Calculated properties

compound, symmetry, theory, result
hexagonal HgP2, #194, rVV10, VRH shear modulus G 15.39 GPa; Young's modulus E in the Hill approximation 39.64 GPa; stiffness matrix element C11 104.7 GPa; stiffness matrix element C12 24.26 GPa; stiffness matrix element C13 10.67 GPa
Nb2Ag, I4/mcm, GGA-PBEsol, VRH shear modulus G 45.65 GPa; Young's modulus E in the Hill approximation 125.9 GPa; stiffness matrix element C11 214.2 GPa; stiffness matrix element C12 166.6 GPa; stiffness matrix element C13 136.5 GPa; stiffness matrix element C33 255.8 GPa